Simulation summary

According to r²SCAN+rVV10, a Cl atom (bonded to Hf; Cl-Hf 2.35 Å) of intact adsorbed HfCl4 on bare diamond(100), with symmetric dimers (2×1) (coverage 0.99 per nm²) (remark: a lower magnetic state wasn't used) has a vertical distance above the highest heavy atom of the adsorbate-free surface of 4.5 Å.
At the r²SCAN+rVV10 level, a Xe atom (no bond to the surface) of reacted XeF2 (split into Xe (with no bond to the surface) and 2 × F (on Ge)) on Ge(100)-2×1 surface saturated with H–Ge–Ge–OH dimers, all oriented the same way within a row (at a coverage of 0.78/nm²) (remark: other products may be lower) shows a vertical distance above the highest heavy atom of the adsorbate-free surface of 2.0 Å.
According to r²SCAN+rVV10, a C atom (bonded to H and 3 C; one of 3 alike) of intact adsorbed La(iPrCp)3 on SiO2(101) (α-cristobalite, single SiOH: 4.9 nm⁻²) (at a coverage of 0.61/nm²) has a vertical distance above the highest heavy atom of the adsorbate-free surface of 3.6 Å.
At the r²SCAN+rVV10 level, a Cl atom (bonded to Ti of the surface; Cl-surface Ti 2.26 Å; one of 2 alike) of reacted GeCl4 (split into Ge (on Si) and 4 × Cl (on Ti)) on clean C54 TiSi2(001) surface (at a coverage of 0.64/nm²) (remark: the thin slab distorts; the surface is metastable, as it has a lower form; other products may be lower) shows a vertical distance above the highest heavy atom of the adsorbate-free surface of 2.4 Å.
At the r²SCAN+rVV10 level, an O atom (in C5MoO5; bonded to C; O-C 1.14 Å) of reacted Mo(CO)6 (split into C5MoO5 (on Pd) and CO (on Pd)) on clean Pd(111) (at a coverage of 0.95/nm²) (remark: other products may be lower) shows a vertical distance above the highest heavy atom of the adsorbate-free surface of 5.2 Å.
According to r²SCAN+rVV10, a C atom (bonded to N and 3 C; C-N 1.52 Å, C-C 1.53 Å) of intact adsorbed SiH2(NHtBu)2 on amorphous InGaZnO4 with 6.9 OH per nm² (coverage 0.43 per nm²) (remark: one small patch, and a learned potential made the glass; the surface is metastable, as it has a lower form; a bond of the surface opens) has a vertical distance above the highest heavy atom of the adsorbate-free surface of 1.6 Å.
According to r²SCAN+rVV10, an F atom (in F5W; bonded to W, and to Hf of the surface; F-W 2.13 Å, F-surface Hf 2.17 Å) of the adsorbed product of the step WF6 → WF5* + F* on bare monoclinic HfO2(-111) (coverage 0.76 per nm²) (remark: the product may have lower forms) has a vertical distance above the highest heavy atom of the adsorbate-free surface of 0.8 Å.
At the r²SCAN+rVV10 level, a C atom (bonded to O and 2 C, and to Pt of the surface; C-O 1.34 Å, C-C 1.43 to 1.53 Å, C-surface Pt 2.24 Å) of intact adsorbed hexafluoroacetylacetone (enol) on clean Pt(111) (at a coverage of 0.94/nm²) shows a vertical distance above the highest heavy atom of the adsorbate-free surface of 2.4 Å.
At the r²SCAN+rVV10 level, an Al atom (in C4H10AlO; bonded to O and C, and to 2 N and 2 Ti of the surface) of the adsorbed product of the step AlMe2(OiPr) → AlMe(OiPr)* + Me* on bare TiN(100) (coverage 0.86 per nm²) (remark: the program warned about the relaxation's electronic state; the product may have lower forms) shows a vertical distance above the highest heavy atom of the adsorbate-free surface of 1.7 Å.
At the r²SCAN+rVV10 level, a Cl atom (in Cl3Si; bonded to Si; Cl-Si 2.07 Å; one of 2 alike) of the adsorbed product of the step Si2Cl6 → SiCl3* + SiCl3* (SiCl3 = trichlorosilyl) on clean AlN(10-10) surface (at a coverage of 1.08/nm²) (remark: the product may have lower forms) shows a vertical distance above the highest heavy atom of the adsorbate-free surface of 4.4 Å.
According to r²SCAN+rVV10, an F atom (bonded to Si of the surface; F-surface Si 1.64 Å) of reacted XeF2 (split into Xe (with no bond to the surface) and 2 × F (on Si)) on fully Cl-covered Si(111) (one terminal Cl per top Si) (at a coverage of 0.87/nm²) (remark: other products may be lower) has a vertical distance above the highest heavy atom of the adsorbate-free surface of -3.8 Å.
At the r²SCAN+rVV10 level, an F atom (in C4F5; bonded to C; F-C 1.30 Å) of reacted hexafluorobutadiene (split into F (on Ga) and C4F5 (on Ga and O)) on clean (010) surface of β-Ga2O3 (at a coverage of 0.73/nm²) (remark: the surface is metastable, as it has a lower form; other products may be lower) shows a vertical distance above the highest heavy atom of the adsorbate-free surface of 1.9 Å.